Computed values

monoclinic LiLaB2O5 (C2)
functional: r2SCAN meta-GGA
density: 4.09 g/cm³
energy above competing phases: 47 meV/atom
cohesive energy: 6.51 eV/atom

Ag2S (C2/c)
functional: PET-MAD, harmonic (on a structure that the potential relaxed and DFT didn't)
lowest optical phonon at Γ (negative if imaginary) by a learned potential: -27 cm⁻¹
highest phonon at Γ without the LO shift by a learned potential: 291 cm⁻¹
lowest phonon among the waves that double the cell (negative if imaginary) by a learned potential: -36 cm⁻¹
most imaginary phonon (negative, or 0 if there is none) by a learned potential: -36 cm⁻¹
top of the phonon spectrum by a learned potential: 327 cm⁻¹

tetragonal LaMnGa3 (I4mm)
functional: r2SCAN meta-GGA
largest atomic moment: 3.71 μB
magnetisation: 0.45 T
size of the spin polarisation at Fermi level: 35 %
lead of parallel spins over the best other order: 15 meV per magnetic atom

triclinic MnMoO3F3 (P1)
functional: r²SCAN+U
density: 4.12 g/cm³

rhombohedral TlBiSe2 (R-3m)
functional: DFT (PBE)
formation energy: -0.38 eV/atom

cubic ScPa3S4 (Pm-3m)
functional: r2SCAN meta-GGA
volume: 20.3 Å³/atom

tetragonal BaHgTe2 (I4/mcm)
functional: HSE06 hybrid DFT
computed least direct gap: 1.45 eV
density: 7.33 g/cm³
energy above competing phases: 67 meV/atom

tetragonal K4OBr2 (I4/mmm)
functional: r2SCAN meta-GGA
formation energy: -1.65 eV/atom